Computed values

Calculations on K2ClBr (space group R-3m) (-0.5% biaxial strain in the (0001) plane) with DFT (r2SCAN) yield an electron effective mass m* of 0.42 m₀. With r2SCAN+rVV10, we obtain for monoclinic MgCaCl4 (space group No. 12) (C2/m site ordering, fraction of unlike pairs = 50%) an electron effective mass m* of 0.76 m₀. Calculations on a 2D form of SnO2 (in-plane uniaxial ε = +2%, ⊥ shortest lattice translation) with rSCAN yield an electron effective mass m* of 0.34 m₀. Calculations on InGa5P3As3 (space group Pm) (-4.5% uniaxial strain along [100], other dimensions held) with DFT (PBEsol) yield an electron effective mass m* of 0.17 m₀.